DFT results

| crystal | space group | system | method | remark | result |
|---|---|---|---|---|---|
| Bi6GeTe10 | R-3m | electrons | r2SCAN+SOC | The undoped crystal's own electrons and holes change the coefficient by 10 μV/K or more up to 10¹⁹ per cm³ at 300 K, up to 10¹⁹ at 600 K and up to 10²⁰ at 900 K, and the second set's often at heavier doping and lower temperature too. Those values hang on the gap, and on giving electrons and holes the same relaxation time. r2SCAN usually makes a gap too narrow. HSE06 gives these bands a gap of 0.02 eV | highest power factor over relaxation time (300 K) 3.4 ×10¹⁰ W/(m K² s) |
| CrVO4-type thallium(III) phosphate | - | holes | HSE06+SOC | - | highest power factor over relaxation time (300 K) 13 ×10¹⁰ W/(m K² s); highest power factor over relaxation time (600 K) 34 ×10¹⁰ W/(m K² s); highest power factor over relaxation time (900 K) 47 ×10¹⁰ W/(m K² s) |
| tungsten disulfide | P-6m2 | electrons | r2SCAN+SOC | The undoped crystal's own electrons and holes change the coefficient by 10 μV/K or more up to 10¹⁸ per cm³ at 900 K, and the second set's often at heavier doping and lower temperature too. Those values hang on the gap, and on giving electrons and holes the same relaxation time. r2SCAN usually makes a gap too narrow. HSE06 gives these bands a gap of 1.59 eV | highest power factor over relaxation time (with a coefficient of at least 100 microvolt per K, 300 K) 21 ×10¹⁰ W/(m K² s) |
| tin disulfide | R-3m | holes | HSE06+SOC | - | highest power factor over relaxation time (300 K) 28 ×10¹⁰ W/(m K² s); highest power factor over relaxation time (600 K) 63 ×10¹⁰ W/(m K² s); highest power factor over relaxation time (900 K) 87 ×10¹⁰ W/(m K² s) |
| BaSeO4 | Pnma | holes | HSE06+SOC | The holes are so heavy that they may hop rather than move in bands, which the calculation assumes | highest power factor over relaxation time (900 K) 14 ×10¹⁰ W/(m K² s) |
| rubidium chromate | Pnma | holes | HSE06+SOC | The holes are so heavy that they may hop rather than move in bands, which the calculation assumes | highest power factor over relaxation time (300 K) 8.4 ×10¹⁰ W/(m K² s); highest power factor over relaxation time (600 K) 8.2 ×10¹⁰ W/(m K² s); highest power factor over relaxation time (900 K) 6.9 ×10¹⁰ W/(m K² s) |
| BiGaS3 | Ama2 | electrons | HSE06+SOC | - | highest power factor over relaxation time (with a coefficient of at least 100 microvolt per K, 600 K) 11 ×10¹⁰ W/(m K² s) |
| C4H6ClLiO6 | P-1 | holes | HSE06+SOC | The holes are so heavy that they may hop rather than move in bands, which the calculation assumes | highest power factor over relaxation time (900 K) 3.5 ×10¹⁰ W/(m K² s) |
| Bi4Te5S | Cm | holes | HSE06+SOC | - | highest power factor over relaxation time (600 K) 27 ×10¹⁰ W/(m K² s); highest power factor over relaxation time (900 K) 40 ×10¹⁰ W/(m K² s) |
| NbSeCl3 | P2/c | holes | HSE06+SOC | - | highest power factor over relaxation time (600 K) 8.8 ×10¹⁰ W/(m K² s) |
| MgSb4Se7 | C2/m | electrons | r2SCAN+SOC | The undoped crystal's own electrons and holes change the coefficient by 10 μV/K or more up to 10¹⁸ per cm³ at 600 K and up to 10¹⁹ at 900 K, and the second set's often at heavier doping and lower temperature too. Those values hang on the gap, and on giving electrons and holes the same relaxation time. r2SCAN usually makes a gap too narrow. HSE06 gives these bands a gap of 0.57 eV | highest power factor over relaxation time (600 K) 16 ×10¹⁰ W/(m K² s) |
| KAuSe2 | P4/mbm | holes | HSE06+SOC | - | highest power factor over relaxation time (with a coefficient of at least 100 microvolt per K, 300 K) 8.1 ×10¹⁰ W/(m K² s) |
| tricalcium disilicate | P21/c | holes | HSE06+SOC | - | highest power factor over relaxation time (900 K) 9.4 ×10¹⁰ W/(m K² s) |
| YBiO3 | R3c | holes | HSE06+SOC | - | highest power factor over relaxation time (300 K) 15 ×10¹⁰ W/(m K² s); highest power factor over relaxation time (600 K) 24 ×10¹⁰ W/(m K² s); highest power factor over relaxation time (900 K) 23 ×10¹⁰ W/(m K² s) |
| SrCuSbTe3 | P21/m | electrons | r2SCAN+SOC | The undoped crystal's own electrons and holes change the coefficient by 10 μV/K or more up to 10¹⁸ per cm³ at 600 K and up to 10¹⁹ at 900 K, and the second set's often at heavier doping and lower temperature too. Those values hang on the gap, and on giving electrons and holes the same relaxation time. r2SCAN usually makes a gap too narrow. HSE06 gives these bands a gap of 0.89 eV | highest power factor over relaxation time (900 K) 18 ×10¹⁰ W/(m K² s) |
| H-type lanthanum disilicate | P-1 | holes | r2SCAN+SOC | The holes are so heavy that they may hop rather than move in bands, which the calculation assumes | highest power factor over relaxation time (900 K) 3.4 ×10¹⁰ W/(m K² s) |
| potassium chlorochromate | P21/c | electrons | r2SCAN+SOC | The electrons are so heavy that they may hop rather than move in bands, which the calculation assumes | highest power factor over relaxation time (900 K) 4.6 ×10¹⁰ W/(m K² s) |
| Sn5TeSe4 | C2/m | holes | r2SCAN+SOC | The undoped crystal's own electrons and holes change the coefficient by 10 μV/K or more up to 10¹⁸ per cm³ at 300 K, up to 10¹⁹ at 600 K and up to 10²⁰ at 900 K, and the second set's often at heavier doping and lower temperature too. Those values, of which some even have their sign reversed, hang on the gap, and on giving electrons and holes the same relaxation time. r2SCAN usually makes a gap too narrow. HSE06 gives these bands a gap of 0.14 eV | highest power factor over relaxation time (with a coefficient of at least 100 microvolt per K, 600 K) 67 ×10¹⁰ W/(m K² s) |
| Sr5Ge2N6 | C2/c | holes | HSE06+SOC | - | highest power factor over relaxation time (300 K) 7.6 ×10¹⁰ W/(m K² s); highest power factor over relaxation time (600 K) 14 ×10¹⁰ W/(m K² s); highest power factor over relaxation time (900 K) 16 ×10¹⁰ W/(m K² s) |
| CuInSe2 | P-4m2 | holes | HSE06+SOC | - | highest power factor over relaxation time (300 K) 9.8 ×10¹⁰ W/(m K² s); highest power factor over relaxation time (600 K) 33 ×10¹⁰ W/(m K² s); highest power factor over relaxation time (900 K) 62 ×10¹⁰ W/(m K² s) |
| C10H14CuIS2 | C2/m | electrons | r2SCAN+SOC | - | highest power factor over relaxation time (600 K) 6.0 ×10¹⁰ W/(m K² s); highest power factor over relaxation time (900 K) 4.9 ×10¹⁰ W/(m K² s) |
| BaSrSn | Pnma | electrons | r2SCAN+SOC | The undoped crystal's own electrons and holes change the coefficient by 10 μV/K or more up to 10¹⁹ per cm³ at 600 K and up to 10²⁰ at 900 K, and the second set's often at heavier doping and lower temperature too. Those values hang on the gap, and on giving electrons and holes the same relaxation time. r2SCAN usually makes a gap too narrow. HSE06 gives these bands a gap of 0.33 eV | highest power factor over relaxation time (with a coefficient of at least 100 microvolt per K, 300 K) 6.6 ×10¹⁰ W/(m K² s) |
| LuAl3C3 | P63/mmc | holes | HSE06+SOC | - | highest power factor over relaxation time (with a coefficient of at least 100 microvolt per K, 300 K) 4.3 ×10¹⁰ W/(m K² s); highest power factor over relaxation time (with a coefficient of at least 100 microvolt per K, 600 K) 12 ×10¹⁰ W/(m K² s); highest power factor over relaxation time (with a coefficient of at least 100 microvolt per K, 900 K) 27 ×10¹⁰ W/(m K² s) |
| ZrAl8C7 | R-3m | holes | r2SCAN+SOC | The undoped crystal's own electrons and holes change the coefficient by 10 μV/K or more up to 10²⁰ per cm³ at 300 K, up to 10²¹ at 600 K and up to 10²¹ at 900 K, and the second set's often at heavier doping and lower temperature too. Those values, of which some even have their sign reversed, hang on the overlap, and on giving electrons and holes the same relaxation time. r2SCAN can close a real gap. HSE06 gives these bands a gap of 0.30 eV | highest power factor over relaxation time (300 K) 8.1 ×10¹⁰ W/(m K² s); highest power factor over relaxation time (600 K) 13 ×10¹⁰ W/(m K² s); highest power factor over relaxation time (900 K) 11 ×10¹⁰ W/(m K² s) |